Computed values

We ran r²SCAN+rVV10 on the band of the antisymmetric C-H stretch of CH2 bonded to two C (2 modes per cell) at the reacting site after the step O-H* + SiMe3(NC4H8) → O-SiMe2(NC4H8)* + CH4 on α-cristobalite SiO2(101) with 4.9 single silanols per nm² (1.6 nm² cell) (remark: such values missed their lab check in r2SCAN+rVV10; the product may have lower forms) and found that its intensity-weighted centroid of the harmonic frequencies is 3107 cm⁻¹, its fundamental frequency in the Morse oscillator model is 2976 cm⁻¹ and its harmonic band position after H → D exchange is 2301 cm⁻¹.

We ran PBEsol ΔSCF on r²SCAN+rVV10 geometries on a surface Hf atom (bonded to 4 O, and to O of the adsorbate; 0.9 Å below the adsorbate-free surface's top heavy atom) beside reacted HCOOH (split into CHO2 (on Hf) and H (on O)) on bare monoclinic HfO2(001) (coverage 0.95 per nm²) (remark: its lab check passed, but had no case like this; the surface is metastable, as it has a lower form; other products may be lower; less sure for a transition metal in a compound) and found that its ΔEB(Hf 4f7/2) relative to the substrate line is 0.15 eV.